Simulation summary

Within PBE+D3, β-plumbous oxide is found to have an E_f of -1.10 eV per atom. As measured, it has a formation enthalpy of -215.33 kJ/mol (β, yellow, orthorhombic, 298.15 K).
Within HSE06@PBE, the (010) facet of InAl3As4 (Cm, monoclinic) (4.1 Å film) is found to have a calculated bandgap energy of 2.45 eV.